{"compound": "Cd3ZnS3Te", "space_group": "P3m1", "system": "-3% biaxial strain in the (0001) plane", "method": "Stillinger-Weber (force field)", "mean atomic volume [Å^3/atom]": 24}
{"compound": "AlGaSSe2", "space_group": "Cc", "method": "HSE06", "wavenumber of the lowest-lying optical phonon at the Brillouin zone centre (negative if imaginary) [cm⁻¹]": 67.41}